Calculated properties

Si₃N₄ on (001)-oriented Si, N atom (bonded to 1 H at 1.03 Å and 3 Si at 1.79 to 2.00 Å; bonded to the added H; 0.2 Å into the amorphous Si3N4 from the interface) at interstitial H (charge +1; 0.4 Å into the Si from the interface) in a stack
functional: r²SCAN ΔSCF on HSE06 geometries
remark: atoms' shifts narrowly missed their lab check; one small model of the interface
core-level N 1s binding-energy shift (relative to the same atom without the defect): 2.27 eV

pristine p(2×2)-reconstructed Si(100) with buckled dimers, N atom (bonded to 2 C and Ta, and to Si of the surface; N-C 1.48 Å, N-Ta 2.47 Å, N-surface Si 1.89 Å) of intact adsorbed Ta(NMe2)5, adsorbed at a surface density of 0.85 × 10¹⁴ per cm²
functional: HSE06 ΔSCF on r²SCAN+rVV10 geometries
remark: not checked against measurements; partly dissociated, with a bond stretched by over 18%; at best metastable, as a reacted form is lower
core-level N 1s binding-energy shift (relative to N bonded to 2 C and Ta in gaseous Ta(NMe2)5, a mean over 5 such atoms): 1.86 eV